Computed values

[TASK] O-deficient site (V_O) with added S close to the a-HfO2/a-In2O3 interface, 6.5 angstroms inside the In2O3 (amorphous) from interface 1 (remark: one site in one model; one charge is only metastable; the glass itself may hold the carrier; the same calculation in HSE06 missed its lab check): Et − Ev (+1/0), a-In2O3 = -0.13 eV